Task: estimate the PBEsol+DMFT result for a substitutional zinc impurity at the manganese site (ZnMn) (8-fold site) in Mn3Al4 (space group I4/mmm) (substitution level 1/15).
Answer: largest lasting moment of a d shell in the paramagnet 2.261 μB and largest instantaneous moment of a d shell 2.895 μB

Task: estimate the PBEsol+DMFT result for Mn substituting for Fe (next to 2 Al and 12 Fe) in Fe3Al (space group P4/mmm) (1 in 24).
Answer: largest lasting moment of a d shell in the paramagnet 2.868 μB and largest instantaneous moment of a d shell 3.206 μB

Q: What does PBEsol+DMFT give for Zr2VSi2(1 0 0) surface (space group P4/mbm) (9.9 Å thick layer)?
A: The largest lasting moment of a d shell in the paramagnet is 2.271 μB and the largest instantaneous moment of a d shell is 2.791 μB.

Q: What does PBEsol+DMFT give for a (10-10) film of CrPdP (about 11 Å thick, with Mo for the outermost Cr)?
A: The largest lasting moment of a d shell in the paramagnet is 3.350 μB and the largest instantaneous moment of a d shell is 3.610 μB.

Q: What does PBEsol+DMFT give for MnCo8(0 0 1) surface (space group I4/mmm) (3.5 Å thick layer)?
A: The largest lasting moment of a d shell in the paramagnet is 3.940 μB and the largest instantaneous moment of a d shell is 4.018 μB.

Q: What does PBEsol+DMFT give for FePd2S2 (space group Ibam)?
A: The largest lasting moment of a d shell in the paramagnet is 0.407 μB, the largest instantaneous moment of a d shell is 1.806 μB and the mass enhancement of the quasiparticles is 1.427.

Q: What does PBEsol+DMFT give for a (110) film of TiAu2Al (about 9 Å thick, with Tl for the outermost Al)?
A: The largest lasting moment of a d shell in the paramagnet is 0.429 μB, the largest instantaneous moment of a d shell is 1.698 μB and the mass enhancement of the quasiparticles is 1.316.

Q: What does PBEsol+DMFT give for a sheet of Hf3V2S10 (space group C2/m) (thickness of 2 layers)?
A: The largest lasting moment of a d shell in the paramagnet is 0.894 μB, the largest instantaneous moment of a d shell is 1.898 μB and the mass enhancement of the quasiparticles is 1.681.

Q: What does PBEsol+DMFT give for CoPdNi3 (space group Imm2)?
A: The largest lasting moment of a d shell in the paramagnet is 1.532 μB, the largest instantaneous moment of a d shell is 1.851 μB and the mass enhancement of the quasiparticles is 3.221.

Q: What does PBEsol+DMFT give for RhPdNiAl(1 1 0) surface (space group F-43m) (8.4 Å thick layer)?
A: The largest lasting moment of a d shell in the paramagnet is 0.846 μB, the largest instantaneous moment of a d shell is 1.134 μB and the mass enhancement of the quasiparticles is 5.303.

Q: What does PBEsol+DMFT give for MnAuCuAl(1 1 0) surface (space group F-43m) (8.6 Å thick layer)?
A: The largest lasting moment of a d shell in the paramagnet is 3.847 μB and the largest instantaneous moment of a d shell is 3.925 μB.

Task: estimate the PBEsol+DMFT result for Mo2SSe2Te (space group P-6m2).
Answer: largest lasting moment of a d shell in the paramagnet 0.037 μB and largest instantaneous moment of a d shell 1.764 μB

Task: estimate the PBEsol+DMFT result for a neutral boron interstitial defect (B(i)) in SrNb5O8 (space group P4/m) (28 atoms/cell).
Answer: largest lasting moment of a d shell in the paramagnet 0.083 μB and largest instantaneous moment of a d shell 1.542 μB

Q: What does PBEsol+DMFT give for NbNiGe (space group Pnma)?
A: The largest lasting moment of a d shell in the paramagnet is 0.112 μB, the largest instantaneous moment of a d shell is 1.734 μB and the mass enhancement of the quasiparticles is 1.207.

Task: estimate the PBEsol+DMFT result for β-lithium ferrophosphate.
Answer: largest lasting moment of a d shell in the paramagnet 3.866 μB and largest instantaneous moment of a d shell 3.882 μB

Task: estimate the PBEsol+DMFT result for a substitutional sodium impurity at the platinum site (NaPt) in L12-ordered CoPt3 (substitution level 1/24).
Answer: largest lasting moment of a d shell in the paramagnet 1.647 μB and largest instantaneous moment of a d shell 1.930 μB